Calculated properties

When Sr$_4$MgIn$_3$ (R-3m) is calculated with PET-MAD-S 1.6 (machine-learned potential), the bulk modulus B$_0$ is 28 GPa.
When Co$_2$PdSe$_4$ (C2/m) is calculated with PET-OMat-S (machine-learned potential), the bulk modulus B$_0$ is 77 GPa.
When NbCrW$_2$Os$_{12}$ (P3m1) is calculated with MACE-MPA-0 (machine-learned potential), the bulk modulus B$_0$ is 371 GPa.
We ran PET-OMAD-S (machine-learned potential) on Na2Nb2Se3S (P3m1) and found that its bulk modulus B$_0$ is 67 GPa.
When Cs$_4$AcY$_3$Te$_8$ (C2/m) is calculated with MACE-MPA-0 (machine-learned potential), the bulk modulus B$_0$ is 26 GPa.
When NiPtBi2 (P-3m1) is calculated with PET-OMat-S (machine-learned potential), the bulk modulus B$_0$ is 93 GPa.
When SiGe$_3$C$_4$ (Amm2) is calculated with N12, the bulk modulus B$_0$ is 187 GPa.
When AlSnO$_3$ (P-31m) is calculated with PBEsol, the bulk modulus B$_0$ is 109 GPa.
When NbCoPtAl (F222) is calculated with MACE-MPA-0 (machine-learned potential), the bulk modulus B$_0$ is 194 GPa.
We ran optB88-vdW on Ca$_2$CuSb (I4/mmm) and found that its bulk modulus B$_0$ is 45 GPa.
When TiSiGe (Pm) is calculated with HSE06, the bulk modulus B$_0$ is 133 GPa.
We ran PBEsol on vacancy-ordered double perovskite Rb2ZrCl6 (Fm-3m) and found that its bulk modulus B$_0$ is 13 GPa.